Computed values

Task: estimate the rev-vdW-DF2 result for the band of the symmetric Si-C stretch of CH3 bonded to Si (one mode per cell) at the reacting site after the step SiHMe3 → SiMe3* + H* on clean Ir(111) surface (1.0 nm² supercell) (remark: such values missed their lab check in r2SCAN+rVV10; the product may have lower forms).
Answer: harmonic wavenumber 599 cm-1

Task: estimate the ωB97X-D3(BJ) result for the exit-channel complex of the gas-phase NiCl<sub>2</sub> + Zn(C<sub>2</sub>H<sub>5</sub>)<sub>2</sub> → Ni(C<sub>2</sub>H<sub>5</sub>)Cl + Zn(C<sub>2</sub>H<sub>5</sub>)Cl ligand exchange (triplet electronic state).
Answer: Ni-Cl distance (bond that the reaction breaks) 2.28 Å, Ni-Cl Mayer bond order (bond that the reaction breaks) 0.55, Zn-C distance (bond that the reaction breaks) 4.58 Å, Zn-C Mayer bond order (bond that the reaction breaks) 0.00, Ni-C distance (bond that the reaction forms) 1.94 Å and Ni-C Mayer bond order (bond that the reaction forms) 1.01

Task: estimate the r2SCAN on HSE06 geometries result for the complex formed by a Ta-for-Hf substitution and a Ca-for-Hf substitution in monoclinic hafnia (space group P2<sub>1</sub>/c) (charge -2, spin 1/2, about C1 symmetry, nucleus: Ca with 7 O at 2.21 to 2.42 Å, part of the defect, 3.28 Å from the atom with the most spin).
Answer: quadrupole coupling eQVzz/h of ⁴³Ca -1.56 MHz and net spin on the atom (in its Voronoi cell) 0.001 electrons

Task: estimate the r2SCAN+rVV10 on r2SCAN geometries result for an additional rhodium atom in the amorphous Nb<sub>2</sub>O<sub>5</sub> matrix (in charge state 0, mean value across supercells) (remark: not checked against measurements; a learned potential made the glass).
Answer: barrier to migrate 10 Å from its lowest site 1.30 eV

Q: What does r2SCAN ΔSCF on r2SCAN+rVV10 geometries give for a surface Ti atom (bonded to 8 Si, and to Cl of the adsorbate; 0.1 Å above the adsorbate-free surface's top heavy atom; one of 3 alike) beside reacted GaCl3 (split into Ga (on Si) and 3 × Cl (on Ti)) on pristine (001) facet of C54-type TiSi<sub>2</sub> (surface coverage 0.64 nm⁻²) (remark: its lab check passed, but had no case like this; the thin slab distorts; the surface is metastable, as it has a lower form; its calibration, in a metal, may not carry over; other products may be lower)?
A: The core-level Ti 2p3/2 binding energy (from the Fermi level, calibrated to one measured line) is 454.21 eV.

Q: What does r2SCAN + one-dimensional multiphonon theory with HSE06 coupling give for a B vacancy in boron nitride (BN) (space group F-43m) (net magnetization 3 μB (q = 0), 2 μB (q = -1)) (remark: other routes probably dominate; such values missed their lab check badly, and real capture can be far faster)?
A: The direct multiphonon capture cross-section at 300 K (hole capture at charge -1) is 6.4e-18 cm².

Q: What does transition-state theory on rev-vdW-DF2//r2SCAN+rVV10 give for the etch step *RuCl + *Cl → RuCl2(g) (the Ru is an adatom, and takes Cl from the terrace) on Cl-covered RuAl(110) (6.0 Cl/nm² on the terrace) (surface unit cell of 1.00 nm²) (remark: not checked against measurements; its electronic state is in doubt; r2SCAN+rVV10's magnetism here may be an artefact; the products lie above the transition state)?
A: The log10 of the rate constant of crossing the barrier in s⁻¹ (25 °C) is 0.7, the log10 of the rate constant of crossing the barrier in s⁻¹ (250 °C) is 5.8 and the log10 of the rate constant of crossing the barrier in s⁻¹ (600 °C) is 8.6.

Task: estimate the r2SCAN on HSE06 geometries result for an Ir-for-In substitution in cubic indium(III) oxide (charge +2, spin 1, on the In site with 6 O at a mean 2.18 Å, about Ci symmetry, nucleus: O with 1 Ir at 2.02 Å and 3 In at 2.22 to 2.28 Å, 2.02 Å from the atom with the most spin, mean of 2 alike).
Answer: quadrupole coupling eQVzz/h of ¹⁷O -5.06 MHz and net spin on the atom (in its Voronoi cell) 0.024 electrons